Relaxed structures from a DFT study of C on Si's site near the interface of Al2O3 on 4H-SiC(0001)

They can include metastable forms and reference structures, such as a clean host or a free molecule. Learned potentials proposed many of the starting structures, and made any amorphous part.

A periodic cell (Al50C76H4O81Si74, charge -2), relaxed in r2SCAN:
285
Lattice="11.0974 0 0 -0.4268 11.0892 0 0.2194 0.2714 24.2736" pbc="T T T"
C 8.157 0.771 0.116
C 10.321 3.042 0.179
C 7.305 3.73 0.199
C 4.263 4.419 0.157
C 6.464 6.638 0.216
C 0.416 8.188 0.191
C 5.563 9.61 0.174
C 0.032 0.057 0.308
C 5.157 1.497 0.305
C 1.276 5.205 0.333
C 3.41 7.499 0.256
C 8.65 8.887 0.265
C 2.565 10.458 0.276
C 2.201 2.312 0.366
C 9.439 5.959 0.408
Si 4.718 6.17 0.742
Si 6.465 0.246 0.79
Si 8.597 2.498 0.762
Si 5.592 3.254 0.816
Si 1.681 6.991 0.829
Si 6.865 8.382 0.782
Si 0.444 1.813 0.868
Si 7.713 5.432 0.884
Si 3.899 9.191 0.886
Si 0.854 9.871 0.878
Si 8.973 10.659 0.855
Si 3.473 1.052 0.971
Si 2.621 4.034 0.98
Si 10.686 4.71 0.997
Si 9.895 7.676 0.971
C 6.446 0.284 2.715
C 8.584 2.509 2.706
C 5.582 3.257 2.731
C 4.713 6.212 2.691
C 6.881 8.426 2.706
C 3.452 1.044 2.818
C 0.473 1.786 2.769
C 2.598 4.009 2.832
C 10.7 4.723 2.845
C 7.711 5.46 2.774
C 1.729 6.95 2.75
C 9.861 7.692 2.83
C 3.866 9.19 2.765
C 0.894 9.909 2.773
C 8.999 10.652 2.754
Si 6.873 2.02 3.344
Si 5.16 7.936 3.345
Si 1.738 0.543 3.414
Si 9.849 1.291 3.381
Si 3.893 2.775 3.422
Si 0.888 3.498 3.442
Si 8.979 4.225 3.407
Si 5.996 4.983 3.371
Si 3.024 5.745 3.395
Si 0.039 6.459 3.435
Si 8.138 7.193 3.391
Si 2.163 8.675 3.399
Si 10.279 9.427 3.41
Si 7.294 10.151 3.365
Si 4.32 10.897 3.4
C 1.743 0.55 5.308
C 9.849 1.301 5.282
C 6.862 2.029 5.253
C 3.88 2.769 5.309
C 0.887 3.503 5.322
C 8.984 4.247 5.297
C 5.996 4.987 5.274
C 3.021 5.736 5.288
C 0.033 6.463 5.315
C 8.133 7.211 5.284
C 5.152 7.944 5.259
C 2.163 8.68 5.297
C 10.28 9.436 5.3
C 7.291 10.162 5.263
C 4.303 10.899 5.284
Si 6.436 0.305 5.885
Si 3.457 1.04 5.936
Si 0.459 1.778 5.935
Si 8.558 2.527 5.909
Si 5.59 3.259 5.917
Si 2.598 4.008 5.926
Si 10.695 4.737 5.934
Si 7.702 5.488 5.909
Si 4.727 6.223 5.908
Si 1.74 6.956 5.931
Si 9.844 7.705 5.913
Si 6.854 8.446 5.9
Si 3.872 9.177 5.918
Si 0.891 9.916 5.939
Si 8.994 10.667 5.908
C 6.428 0.306 7.75
C 3.463 1.043 7.825
C 0.463 1.778 7.819
C 8.548 2.541 7.792
C 5.59 3.26 7.81
C 2.595 4.009 7.802
C 10.689 4.741 7.816
C 7.702 5.512 7.792
C 4.726 6.226 7.791
C 1.734 6.949 7.808
C 9.842 7.716 7.79
C 6.846 8.465 7.786
C 3.862 9.183 7.81
C 0.891 9.912 7.832
C 8.99 10.68 7.796
Si 8.098 0.815 8.404
Si 2.186 2.283 8.444
Si 10.258 3.004 8.434
Si 7.284 3.803 8.446
Si 4.306 4.493 8.432
Si 9.41 5.997 8.433
Si 6.421 6.749 8.427
Si 3.44 7.451 8.441
Si 0.458 8.175 8.446
Si 8.558 8.953 8.41
Si 5.563 9.706 8.438
Si 5.191 1.514 8.466
Si 1.305 5.224 8.457
Si 2.596 10.421 8.496
Si 10.705 11.141 8.455
C 7.963 0.794 10.282
C 2.219 2.282 10.316
C 10.232 2.973 10.312
C 7.288 3.87 10.346
C 4.317 4.464 10.316
C 9.411 6.027 10.306
C 6.405 6.81 10.322
C 3.437 7.446 10.308
C 0.461 8.151 10.328
C 8.557 8.98 10.294
C 5.585 9.849 10.344
C 5.33 1.405 10.38
C 1.288 5.198 10.355
C 2.586 10.435 10.412
C 10.699 11.129 10.377
C 6.465 0.278 10.857
Si 0.496 1.792 10.915
Si 8.481 2.55 10.914
Si 5.628 3.235 10.924
Si 10.633 4.728 10.94
Si 4.719 6.226 10.929
Si 9.838 7.741 10.929
Si 6.826 8.549 10.894
Si 8.942 10.734 10.852
Si 3.531 1.078 11.04
Si 2.602 4 10.958
Si 7.715 5.641 11.011
Si 1.743 6.905 10.989
Si 3.843 9.174 11.043
Si 0.9 9.845 10.996
H 0.554 1.799 12.379
H 4.725 6.202 12.413
O 10.437 4.676 12.515
O 8.674 10.906 12.511
O 3.545 1.423 12.609
O 8.337 2.653 12.555
O 5.588 3.276 12.573
O 2.721 4.072 12.618
O 7.756 6.032 12.599
O 1.831 6.79 12.637
O 9.69 7.937 12.581
O 6.901 8.833 12.577
O 3.66 8.939 12.616
O 0.888 9.477 12.597
Al 6.799 10.731 12.685
Al 3.932 2.902 13.586
Al 8.082 7.564 13.552
Al 9.395 3.944 13.714
Al 2.203 8.485 13.687
Al 6.764 2.571 13.789
Al 10.408 9.192 13.774
Al 2.523 5.457 13.94
O 7.338 0.781 14.044
Al 9.647 0.85 14.015
O 10.366 2.488 14.118
O 10.714 10.968 14.12
O 7.779 3.775 14.643
O 8.739 8.972 14.597
O 5.189 2.21 14.689
O 3.901 4.458 14.7
O 2.569 10.017 14.718
O 2.892 7.074 14.769
O 2.044 1.789 14.899
O 0.455 8.443 14.854
Al 1.229 11.162 14.899
O 1.228 4.581 14.968
O 9.783 5.181 15.03
Al 0.698 2.852 15.135
O 7.658 6.883 15.206
O 5.157 10.683 15.59
O 9.112 0.561 15.696
Al 7.987 5.19 15.741
Al 6.89 11.249 15.851
Al 0.127 5.514 16.033
Al 3.728 9.768 16.125
Al 4.916 1.267 16.154
Al 8.159 8.4 16.251
Al 4.502 4.416 16.36
Al 2.891 7.215 16.528
O 10.869 2.385 16.643
O 0.411 10.764 16.596
O 6.316 4.521 16.73
Al 0.434 8.572 16.657
O 1.034 6.842 16.786
Al 10.405 0.666 16.889
O 6.58 1.499 16.868
O 4.51 8.093 16.872
O 7.311 9.876 16.945
O 3.662 0.252 17.037
O 2.26 8.932 16.973
O 4.275 2.799 17.098
O 3.337 5.561 17.242
O 9.725 8.45 17.173
O 8.998 5.133 17.293
O 0.413 4.641 17.64
Al 6.825 3.054 17.682
O 7.307 7.391 17.713
Al 10.081 3.568 17.819
Al 1.71 10.692 17.951
O 8.491 2.785 18.175
Al 5.672 7.886 18.194
Al 3.39 2.104 18.44
Al 1.954 5.184 18.371
Al 8.626 6.434 18.385
O 9.204 11.279 18.428
O 1.827 1.293 18.584
O 0.515 9.156 18.68
Al 7.278 10.397 18.699
O 5.623 9.554 18.942
Al 9.883 8.917 19.02
O 2.525 3.609 19.131
O 10.57 2.676 19.334
O 2.658 10.089 19.344
Al 9.098 1.595 19.449
O 6.129 3.498 19.363
O 9.851 7.149 19.428
O 4.658 1.19 19.452
O 5.387 6.509 19.515
O 7.35 0.878 19.65
O 8.198 9.221 19.649
O 1.744 6.471 19.655
Al 4.31 10.484 19.656
Al 1.152 2.625 19.827
O 8.125 5.473 19.782
Al 1.825 8.47 19.773
Al 6.449 5.135 19.945
Al 5.958 2.034 20.412
O 3.436 8.207 20.55
Al 9.448 6.219 20.94
Al 4.427 6.926 21.013
O 10.204 9.673 20.993
O 1.504 1.317 21.103
O 0.81 4.074 21.102
O 9.614 1.136 21.22
Al 1.521 5.749 21.345
Al 8.509 9.152 21.435
O 4.504 10.366 21.448
Al 11.155 0.26 21.505
O 1.382 9.046 21.5
O 4.434 2.551 21.606
O 3.454 5.5 21.587
O 11.033 6.801 21.726
O 8.299 7.346 21.724
O 7.214 2.349 21.811
O 6.461 5.142 21.793
O 5.733 7.885 21.858
O 9.305 4.625 21.995
Al 3.024 9.354 22.011
O 7.269 10.337 21.984
Al 2.997 1.438 22.091
Al 8.247 0.929 22.364
Al 7.684 3.952 22.5
Al -0.005 8.501 22.487
Al 5.736 9.602 22.472
Al 3.93 4.062 22.576
Al 10.937 4.071 22.62
Al 6.875 6.774 22.56
O 2.73 10.959 23.038
O 3.523 8.071 23.108
O 9.341 9.103 23.133
O 0.337 0.275 23.166
O 2.611 2.797 23.175
O 1.255 5.197 23.177
H 5.345 1.761 23.485
H 9.719 6.265 23.595

A periodic cell (Al50C76H4O81Si74, charge +1, net moment 1 μB), relaxed in r2SCAN:
285
Lattice="11.0974 0 0 -0.4268 11.0892 0 0.2194 0.2714 24.2736" pbc="T T T"
C 8.178 0.78 0.118
C 10.326 3.061 0.216
C 7.314 3.728 0.204
C 4.282 4.42 0.166
C 6.484 6.638 0.217
C 0.442 8.188 0.207
C 8.682 8.896 0.248
C 5.585 9.611 0.171
C 0.058 0.073 0.287
C 5.176 1.499 0.306
C 3.428 7.494 0.268
C 2.588 10.459 0.283
C 2.212 2.319 0.372
C 1.292 5.216 0.367
C 9.462 5.96 0.419
Si 6.486 0.248 0.797
Si 8.607 2.504 0.784
Si 5.609 3.253 0.833
Si 4.741 6.17 0.757
Si 6.894 8.383 0.777
Si 9.003 10.665 0.846
Si 0.46 1.823 0.879
Si 7.732 5.431 0.892
Si 1.707 6.995 0.862
Si 3.925 9.189 0.892
Si 0.876 9.881 0.88
Si 3.494 1.056 0.976
Si 2.64 4.037 0.995
Si 10.708 4.721 1.046
Si 9.917 7.679 0.982
C 6.479 0.28 2.717
C 8.611 2.504 2.718
C 5.612 3.253 2.742
C 4.746 6.208 2.7
C 6.919 8.421 2.701
C 9.036 10.649 2.746
C 3.484 1.043 2.821
C 0.504 1.787 2.774
C 2.629 4.009 2.843
C 7.743 5.452 2.78
C 1.763 6.949 2.769
C 9.895 7.687 2.834
C 3.902 9.187 2.768
C 0.928 9.909 2.771
C 10.73 4.723 2.876
Si 5.199 7.931 3.346
Si 1.77 0.542 3.414
Si 9.882 1.286 3.384
Si 6.904 2.014 3.354
Si 3.926 2.773 3.429
Si 9.009 4.217 3.422
Si 6.03 4.978 3.381
Si 3.061 5.742 3.41
Si 8.175 7.184 3.393
Si 2.201 8.673 3.404
Si 10.315 9.421 3.406
Si 7.33 10.145 3.364
Si 4.355 10.895 3.402
Si 0.923 3.494 3.455
Si 0.076 6.459 3.454
C 1.785 0.541 5.309
C 9.893 1.284 5.286
C 6.902 2.019 5.266
C 3.923 2.763 5.316
C 0.935 3.493 5.333
C 9.031 4.228 5.31
C 6.042 4.979 5.287
C 3.068 5.727 5.306
C 0.086 6.452 5.332
C 8.187 7.189 5.285
C 5.202 7.934 5.26
C 2.215 8.671 5.3
C 10.329 9.417 5.293
C 7.333 10.147 5.267
C 4.346 10.894 5.293
Si 6.48 0.295 5.891
Si 3.496 1.037 5.929
Si 0.503 1.768 5.932
Si 8.604 2.506 5.912
Si 5.633 3.253 5.92
Si 2.644 3.998 5.934
Si 10.744 4.723 5.941
Si 7.754 5.468 5.913
Si 4.776 6.218 5.917
Si 1.794 6.95 5.942
Si 9.897 7.689 5.915
Si 6.91 8.42 5.894
Si 3.926 9.166 5.912
Si 0.938 9.901 5.926
Si 9.045 10.642 5.896
C 6.483 0.29 7.78
C 3.506 1.043 7.829
C 0.511 1.764 7.822
C 8.604 2.503 7.805
C 5.636 3.254 7.824
C 2.647 3.995 7.825
C 10.751 4.719 7.83
C 7.772 5.47 7.8
C 4.783 6.221 7.811
C 1.803 6.945 7.833
C 9.91 7.686 7.795
C 6.922 8.414 7.778
C 3.935 9.175 7.816
C 0.952 9.894 7.816
C 9.057 10.634 7.776
Si 8.188 0.757 8.381
Si 5.227 1.518 8.449
Si 10.307 2.984 8.438
Si 7.342 3.763 8.447
Si 4.354 4.5 8.438
Si 9.476 5.972 8.438
Si 6.499 6.694 8.44
Si 0.513 8.168 8.448
Si 8.627 8.908 8.415
Si 5.667 9.653 8.408
Si -0.334 11.117 8.427
Si 2.218 2.273 8.45
Si 1.364 5.22 8.455
Si 3.512 7.457 8.459
Si 2.651 10.411 8.456
C 8.102 0.649 10.266
C 10.246 2.948 10.329
C 4.333 4.536 10.339
C 9.493 5.986 10.316
C 6.512 6.687 10.332
C 0.524 8.159 10.348
C 8.641 8.9 10.297
C 5.779 9.731 10.308
C -0.327 11.1 10.32
C 5.125 1.646 10.384
C 2.187 2.3 10.375
C 7.338 3.781 10.366
C 1.358 5.22 10.36
C 3.531 7.513 10.371
C 2.659 10.442 10.372
C 6.404 11.048 10.753
Si 0.469 1.752 10.911
Si 8.504 2.424 10.883
Si 5.628 3.359 10.934
Si 2.637 4.024 10.95
Si 10.715 4.711 10.938
Si 4.019 9.265 10.947
Si 9.046 10.611 10.88
Si 3.449 1.088 10.978
Si 7.831 5.52 11.024
Si 4.802 6.259 10.954
Si 1.802 6.944 10.961
Si 9.902 7.703 10.971
Si 6.952 8.397 10.967
Si 0.951 9.866 10.965
O 5.958 0.804 11.373
H 0.498 1.694 12.389
H 4.778 6.212 12.445
O 8.373 2.377 12.54
O 10.651 4.687 12.528
O 9.05 10.729 12.518
O 5.632 3.274 12.612
O 2.787 4.04 12.639
O 1.813 6.871 12.635
O 9.744 7.902 12.63
O 6.932 8.261 12.565
O 3.982 9.375 12.578
O 0.9 9.659 12.616
O 3.657 1.161 12.672
O 8.065 5.657 12.671
Al 4.054 3.011 13.57
Al 8.101 7.421 13.565
Al 3.907 10.796 13.566
Al 9.487 1.103 13.689
Al 9.378 4.246 13.656
Al 10.044 9.473 13.703
Al 6.921 2.52 13.793
Al 1.768 8.393 13.762
Al 2.502 5.432 13.947
O 10.258 2.675 14.114
O 10.378 11.155 14.411
O 7.83 1.023 14.5
O 5.155 2.037 14.632
O 7.774 3.838 14.611
O 8.599 8.935 14.614
O 2.576 10.087 14.597
O 3.921 4.46 14.748
O 2.755 7.098 14.761
O 0.316 8.755 14.818
O 1.959 1.672 14.878
Al 0.972 11.076 14.907
Al 0.643 2.816 15.045
O 1.23 4.561 14.978
O 9.76 5.339 15.046
O 5.035 10.54 15.057
O 7.566 6.834 15.23
Al 6.612 11.201 15.74
Al 7.929 5.185 15.765
Al 0.115 5.513 16.017
Al 3.77 9.622 16.081
Al 4.711 1.427 16.233
Al 8.073 8.398 16.224
Al 4.427 4.441 16.441
Al 2.783 7.187 16.523
O 10.893 2.412 16.616
O 0.509 10.703 16.636
O 0.927 6.916 16.679
Al 0.291 8.631 16.662
O 6.225 4.404 16.76
O 4.488 8.03 16.811
O 6.374 1.405 16.873
O 2.259 8.913 16.852
O 7.275 10.028 16.863
O 3.421 11.156 16.978
O 4.027 2.812 17.131
O 9.622 8.462 17.171
O 8.896 5.107 17.32
O 3.229 5.565 17.283
Al 0.178 0.999 17.601
Al 6.82 2.962 17.711
O 0.337 4.702 17.657
O 7.238 7.45 17.703
Al 10.014 3.59 17.764
Al 1.871 10.479 17.851
O 8.501 2.663 18.117
Al 5.582 7.79 18.212
O 1.82 1.132 18.362
Al 1.863 5.18 18.439
Al 8.626 6.529 18.364
O 9.59 11.22 18.528
Al 3.263 2.137 18.58
O 0.534 9.085 18.611
Al 7.078 10.324 18.67
O 5.495 9.497 18.87
Al 9.852 9.12 19.007
O 10.646 2.568 19.194
O 2.371 3.573 19.215
O 2.656 10.02 19.335
Al 9.111 1.464 19.41
O 6.125 3.474 19.359
O 9.804 7.27 19.438
O 7.332 0.824 19.539
O 4.579 1.194 19.457
O 5.323 6.473 19.516
O 8.124 9.297 19.606
O 1.671 6.456 19.687
Al 4.27 10.476 19.678
O 8.108 5.535 19.753
Al 1.745 8.438 19.833
Al 6.45 5.134 19.944
Al 1.002 2.835 20.111
Al 5.895 2.053 20.456
O 3.355 8.154 20.596
Al 9.418 6.295 20.925
O 10.167 9.734 20.9
O 1.51 1.365 21.032
Al 4.396 6.913 21.074
O 9.605 1.183 21.198
O 0.652 4.184 21.171
Al 1.493 5.813 21.431
Al 8.499 9.19 21.404
O 4.497 10.338 21.434
Al 11.141 0.267 21.487
O 1.335 9.112 21.518
O 4.411 2.553 21.596
O 3.407 5.474 21.596
O 11.015 6.846 21.738
O 8.271 7.403 21.718
O 7.193 2.342 21.783
O 6.432 5.15 21.779
O 5.717 7.889 21.848
O 9.239 4.693 22.004
Al 3.003 9.339 22.046
O 7.262 10.372 21.964
Al 2.971 1.44 22.126
Al 8.252 0.952 22.384
Al 7.648 3.959 22.512
Al 5.746 9.609 22.479
Al 3.934 4.066 22.609
Al 6.87 6.789 22.565
Al -0.001 8.504 22.551
Al 10.832 4.198 22.73
O 2.747 10.96 23.032
O 0.393 0.36 23.135
O 3.505 8.029 23.109
O 9.382 9.153 23.101
O 2.598 2.821 23.17
O 1.224 5.248 23.212
H 5.368 1.762 23.486
H 9.732 6.279 23.605

A periodic cell (Al50C76H4O81Si74, charge -1, net moment 1 μB), relaxed in r2SCAN:
285
Lattice="11.0974 0 0 -0.4268 11.0892 0 0.2194 0.2714 24.2736" pbc="T T T"
C 8.148 0.779 0.117
C 10.31 3.05 0.172
C 7.296 3.737 0.192
C 4.253 4.425 0.152
C 6.452 6.644 0.215
C 0.407 8.192 0.191
C 5.552 9.615 0.175
C 0.024 0.065 0.301
C 5.146 1.503 0.298
C 1.264 5.21 0.329
C 3.398 7.501 0.25
C 8.644 8.896 0.26
C 2.554 10.463 0.277
C 2.192 2.319 0.361
C 9.429 5.965 0.403
Si 4.707 6.175 0.737
Si 6.455 0.253 0.785
Si 8.588 2.506 0.758
Si 5.583 3.261 0.807
Si 1.67 6.995 0.827
Si 6.856 8.388 0.776
Si 0.434 1.821 0.86
Si 7.704 5.438 0.878
Si 3.888 9.194 0.882
Si 0.843 9.877 0.876
Si 8.967 10.667 0.851
Si 3.463 1.059 0.966
Si 2.61 4.041 0.974
Si 10.675 4.716 0.992
Si 9.885 7.681 0.968
C 6.437 0.291 2.709
C 8.576 2.517 2.701
C 5.573 3.264 2.723
C 4.703 6.219 2.686
C 1.719 6.956 2.748
C 6.873 8.432 2.701
C 3.442 1.051 2.812
C 0.463 1.793 2.763
C 2.587 4.017 2.826
C 10.69 4.729 2.842
C 7.703 5.466 2.769
C 9.852 7.697 2.828
C 3.855 9.195 2.76
C 0.883 9.914 2.771
C 8.991 10.658 2.75
Si 6.865 2.028 3.332
Si 5.152 7.942 3.336
Si 1.726 0.55 3.403
Si 9.84 1.298 3.373
Si 3.884 2.784 3.41
Si 0.878 3.504 3.435
Si 8.971 4.232 3.401
Si 5.988 4.991 3.359
Si 3.014 5.752 3.388
Si 0.029 6.464 3.431
Si 8.129 7.199 3.384
Si 2.153 8.681 3.393
Si 10.269 9.433 3.405
Si 7.285 10.157 3.355
Si 4.311 10.904 3.388
C 6.854 2.039 5.242
C 1.73 0.555 5.299
C 9.84 1.306 5.278
C 3.871 2.778 5.297
C 0.878 3.51 5.319
C 8.977 4.253 5.295
C 5.99 4.998 5.263
C 3.011 5.744 5.284
C 0.024 6.469 5.314
C 8.126 7.216 5.28
C 5.145 7.952 5.251
C 2.154 8.687 5.293
C 10.27 9.441 5.299
C 7.284 10.168 5.255
C 4.295 10.907 5.273
Si 6.43 0.314 5.863
Si 3.444 1.048 5.911
Si 0.449 1.784 5.926
Si 8.549 2.532 5.899
Si 5.583 3.272 5.895
Si 2.589 4.016 5.915
Si 10.687 4.744 5.93
Si 7.696 5.494 5.9
Si 4.719 6.23 5.895
Si 1.73 6.962 5.925
Si 9.835 7.711 5.907
Si 6.847 8.452 5.887
Si 3.866 9.184 5.899
Si 0.88 9.921 5.93
Si 8.985 10.672 5.899
C 6.423 0.32 7.732
C 3.446 1.052 7.798
C 0.452 1.783 7.815
C 8.542 2.545 7.789
C 5.584 3.278 7.786
C 2.587 4.017 7.795
C 10.682 4.748 7.819
C 7.699 5.517 7.79
C 4.718 6.233 7.781
C 1.726 6.956 7.808
C 9.833 7.721 7.791
C 6.841 8.471 7.781
C 3.858 9.192 7.796
C 0.881 9.917 7.831
C 8.981 10.684 7.797
Si 8.096 0.822 8.391
Si 5.168 1.539 8.402
Si 2.174 2.291 8.429
Si 10.252 3.01 8.431
Si 7.279 3.805 8.432
Si 4.298 4.502 8.418
Si 9.405 6.004 8.435
Si 6.414 6.75 8.413
Si 3.436 7.46 8.423
Si 0.445 8.178 8.441
Si 8.553 8.957 8.405
Si 5.559 9.716 8.404
Si 1.299 5.229 8.453
Si 2.591 10.429 8.467
Si 10.694 11.148 8.451
C 7.913 0.79 10.308
C 5.316 1.421 10.308
C 2.212 2.286 10.303
C 10.222 2.971 10.312
C 7.288 3.866 10.338
C 4.317 4.468 10.308
C 9.406 6.033 10.321
C 6.401 6.817 10.306
C 3.443 7.465 10.291
C 0.446 8.152 10.338
C 8.548 8.979 10.3
C 5.595 9.908 10.34
C 1.288 5.202 10.359
C 2.59 10.442 10.384
C 10.674 11.129 10.382
C 6.417 0.338 10.597
Si 0.49 1.794 10.91
Si 8.474 2.546 10.919
Si 5.629 3.238 10.905
Si 10.632 4.727 10.946
Si 4.718 6.233 10.913
Si 6.814 8.561 10.861
Si 8.903 10.721 10.876
Si 3.524 1.083 11.005
Si 2.606 4 10.955
Si 7.706 5.626 10.996
Si 1.752 6.911 10.973
Si 9.819 7.746 10.951
Si 3.869 9.201 11.002
Si 0.912 9.852 10.951
H 0.561 1.801 12.372
H 4.727 6.208 12.399
O 10.44 4.676 12.524
O 6.883 8.637 12.548
O 3.562 1.411 12.574
O 8.371 2.605 12.565
O 5.621 3.223 12.554
O 2.743 4.063 12.616
O 7.76 5.944 12.602
O 1.888 6.814 12.623
O 3.778 8.951 12.582
O 0.994 9.453 12.563
O 8.789 10.786 12.565
O 9.65 7.987 12.651
Al 7.313 10.145 13.414
Al 3.967 2.869 13.578
Al 8.04 7.434 13.561
Al 2.392 8.455 13.617
Al 10.633 9.224 13.623
Al 9.42 3.908 13.722
Al 6.81 2.484 13.767
Al 2.57 5.432 13.94
O 7.453 0.681 14.089
Al 9.725 0.869 14.078
O 10.434 2.483 14.124
O 10.781 10.953 14.106
O 8.145 9.142 14.61
O 5.23 2.14 14.656
O 7.807 3.708 14.653
O 3.952 4.436 14.689
O 2.595 9.956 14.698
O 2.925 7.068 14.756
O 2.104 1.789 14.881
O 0.282 8.414 14.914
Al 1.299 11.159 14.924
O 1.278 4.587 14.972
O 9.82 5.092 15.066
Al 0.761 2.859 15.151
O 7.796 6.834 15.236
O 5.217 10.652 15.617
O 9.197 0.556 15.767
Al 8.039 5.12 15.772
Al 7.373 0.193 15.959
Al 0.158 5.504 16.038
Al 3.761 9.743 16.137
Al 4.935 1.253 16.152
Al 8.037 8.422 16.325
Al 4.524 4.413 16.362
Al 2.877 7.218 16.524
O 0.466 10.786 16.576
O 10.934 2.4 16.654
O 6.345 4.51 16.732
Al 0.39 8.564 16.696
O 1.04 6.844 16.782
O 6.578 1.52 16.885
O 4.514 8.077 16.856
O 3.678 0.224 17.001
Al 10.501 0.684 16.953
O 2.263 8.925 16.966
O 4.271 2.791 17.076
O 7.31 9.944 17.083
O 3.348 5.562 17.232
O 9.647 8.481 17.153
O 9.009 5.137 17.335
O 0.438 4.648 17.646
Al 6.865 3.058 17.704
O 7.243 7.399 17.712
Al 10.109 3.574 17.832
Al 1.726 10.703 17.937
O 8.537 2.726 18.144
Al 5.603 7.842 18.232
Al 1.972 5.193 18.382
Al 8.632 6.496 18.378
Al 3.406 2.142 18.452
O 9.436 11.224 18.521
O 1.855 1.316 18.562
O 0.49 9.144 18.632
Al 7.118 10.35 18.807
Al 9.834 9.075 19.021
O 5.52 9.512 18.98
O 2.549 3.628 19.148
O 10.587 2.684 19.34
O 4.666 1.191 19.445
Al 9.149 1.548 19.447
O 6.154 3.502 19.364
O 9.815 7.247 19.433
O 2.604 10.104 19.359
O 5.346 6.499 19.531
O 7.363 0.869 19.637
O 1.732 6.478 19.655
O 8.13 9.239 19.684
Al 4.243 10.488 19.689
Al 1.166 2.638 19.835
O 8.111 5.525 19.769
Al 1.778 8.47 19.771
Al 6.447 5.149 19.952
Al 5.953 2.045 20.424
O 3.403 8.22 20.549
Al 9.435 6.263 20.925
Al 4.393 6.942 21.04
O 10.175 9.7 20.965
O 1.507 1.318 21.092
O 0.812 4.078 21.102
O 9.609 1.153 21.231
Al 1.509 5.755 21.349
Al 11.151 0.269 21.498
O 1.348 9.063 21.496
Al 8.495 9.163 21.452
O 4.475 10.377 21.464
O 4.425 2.555 21.597
O 3.435 5.505 21.592
O 11.025 6.812 21.718
O 8.286 7.361 21.742
O 7.204 2.353 21.809
O 6.454 5.148 21.791
O 5.716 7.895 21.858
O 9.295 4.642 21.978
Al 2.99 9.358 22.02
O 7.25 10.353 21.993
Al 2.987 1.442 22.096
Al 8.242 0.941 22.372
Al 7.683 3.961 22.494
Al -0.017 8.5 22.495
Al 5.719 9.612 22.478
Al 3.918 4.067 22.575
Al 10.92 4.082 22.61
Al 6.859 6.782 22.561
O 2.705 10.962 23.041
O 3.5 8.063 23.098
O 9.342 9.12 23.129
O 0.326 0.28 23.16
O 2.603 2.805 23.171
O 1.236 5.208 23.175
H 5.334 1.766 23.477
H 9.708 6.268 23.589
